Ru (elemental ruthenium) (space group #194), brittle cleavage along a (0001) sheet of Sn solutes occupying Ru lattice sites, Sn coverage 3.95 atoms nm⁻² or 1 per 4 primitive 1×1 cells, no net cell charge, cleavage through a 2.13 Å interlayer gap by r2SCAN (remark: r2SCAN probably overstates the clean faces' magnetism) -> tensile stress across the cleavage plane when rigidly opened by 2.2 Å 5.73 GPa
H transfer from NH3* to Me-amd* to form HMe-amd* and NH2* on Co(0001), HMe-amd: N,N'-dimethylacetamidine, Me-amd: N,N'-dimethylacetamidinate by RPBE//rev-vdW-DF2 (remark: not checked against measurements) -> ΔE of reaction with adsorbates at infinite separation 0.67 eV
HfO2 (hafnium(IV) oxide) (space group #137), Li-on-Hf substitution (Li_{Hf}), chemical potentials referenced to the elemental phases by HSE06 (remark: not converged with the cell's size; a hybrid suits this metal reservoir poorly; not checked against measurements) -> formation energy with the Fermi level at midgap 5.63 eV, most stable charge state with the Fermi level at midgap -3 e, charge-state +2 formation energy (EF at the VB maximum) 7.45 eV, charge-state +1 formation energy (EF at the VB maximum) 8.37 eV, charge-state -1 formation energy (EF at the VB maximum) 11.64 eV, charge-state -3 formation energy (EF at the VB maximum) 15.13 eV
gas-phase dissociative ionization e⁻ + As(NH2)(OtBu)2 → As(OtBu)2⁺ + NH2 + 2 e⁻ by PBE0-D3(BJ)//ωB97X-D3(BJ) (remark: not checked against measurements) -> thermochemical reaction threshold ΔE(0 K) 9.40 eV